The (0 0 1) facet of alpha-Ge (5.8 Å film with H-terminated surfaces) was studied in PBE, where its nucleus-to-nucleus film thickness excluding hydrogen atoms equals 4.208 Å and its d_min (non-H atoms only) equals 2.467 Å.

IrPt2PdSi4 (iridium platinum palladium silicide) in Pm was studied in PBE, where its DOS near EF (about ±0.4 eV) equals 0.246 states/eV per atom.

Within r2SCAN+rVV10, CuAl3 intermetallic in Pm-3m is found to have a DOS near EF (about ±0.2 eV) of 0.340 states/eV per atom and a ⟨vF⟩ of 13.10 10⁵ m/s.

A sheet of monoclinic GaTe in C2/m (2 layers) was studied in PBE+D3, where its electron affinity χ equals 3.64 eV.

Within PBE, the (0 1 0) facet of Pb6SeS5 in C2/m (film thickness 12.8 Å) is found to have a mean NN distance of 2.788 Å, a film thickness t from the outermost nuclear positions of 10.87 Å and a smallest interatomic separation of 2.752 Å.

Neutral antisite tin on the silicon sublattice (site 2 of 2) in SnSi2Ge3 in P3m1 (24-atom host supercell) was studied in PBEsol, where its average outward relaxation of the first-neighbor shell around the defect equals 0.152 Å and its maximum displacement of a host atom from its unrelaxed position equals 0.174 Å.

Within r2SCAN+D3(BJ), In3Al2As4Sb in P1 is found to have an electron effective mass of 0.06 mₑ.

CoPtGeSi in P21 was studied in MACE-MPA-0 (machine-learned potential), where its ΔHf equals -0.33 eV per atom.